{"formula": "CdCsF3", "sg": "Pm-3m", "case": "on the lattice of CsPbF3", "xc": "LDA", "mean distance to the nearest neighbour [Å]": 2.554, "mean distance from the Cd site to its 6 nearest neighbours [Å]": 2.359}
{"formula": "MoVGeSi3", "sg": "Amm2", "xc": "GGA-PBEsol", "density of states within about 0.2 eV of the Fermi level [states/eV per atom]": 0.361}
{"formula": "Mn2LiNaO4", "sg": "P2", "case": "-1% uniaxial strain along [001]", "xc": "GGA-PBEsol", "longest distance from O to its first shell of neighbours [Å]": 2.349, "mean transverse strain [%]": 0.242}
{"formula": "ferroelectric orthorhombic HfO2", "case": "-2.4% biaxial strain in the (001) plane", "xc": "GGA-PBEsol", "energy relative to the unstrained cell [meV/atom]": 19.74, "mean in-plane stress, positive in tension [GPa]": -12.62}
{"formula": "hexagonal LiO", "sg": "P63/mmc", "case": "-0.75% biaxial strain in the (0001) plane", "xc": "GGA-PBEsol", "lowest optical phonon at the zone centre (negative if imaginary) [cm⁻¹]": 135.1, "mean electronic relative permittivity": 3.217, "long-wavelength refractive index (mean over directions)": 1.794, "birefringence (extraordinary less ordinary index)": 0.341}
{"formula": "Pt2Ge", "sg": "P6_3/mmc", "case": "at 4.5 GPa", "xc": "SCAN", "density of states within about 0.2 eV of the Fermi level [states/eV per atom]": 0.453}
{"formula": "GaInMg3O6", "sg": "R3m", "case": "-1.5% uniaxial strain along [0001]", "xc": "GGA-PBEsol", "mean transverse strain [%]": 0.447}
{"formula": "Nb2O5", "sg": "Pmm2", "case": "+1% biaxial strain in the (010) plane", "xc": "LDA", "hole mass (harmonic mean over directions) [m_e]": 1.866}